DFT results

Within the study of doping limits (r2SCAN, against HSE06's band edges), orthorhombic ZnP (space group #61) is found to have a CBM energy minus n-type Fermi-level pinning energy of 0.38 eV, an E<sub>pin</sub>(p-type) − E<sub>VBM</sub> of -0.67 eV and a lower of the two doping limits, each measured into the gap from its band edge of -0.67 eV.
tetragonal In<sub>2</sub>CuAsS<sub>2</sub> (space group #119) was studied in the study of doping limits (r2SCAN, against HSE06's band edges), where its CBM energy minus n-type Fermi-level pinning energy equals -0.60 eV and its E<sub>pin</sub>(p-type) − E<sub>VBM</sub> equals 0.33 eV.
monoclinic Ga<sub>7</sub>BN<sub>8</sub> (space group #8) was studied in the study of doping limits (r2SCAN, against HSE06's band edges), where its CBM energy minus n-type Fermi-level pinning energy equals 0.53 eV.
Within the study of doping limits (r2SCAN, against HSE06's band edges), LaNbO3(TeO3) (space group P-1) is found to have a CBM energy minus n-type Fermi-level pinning energy of 1.90 eV.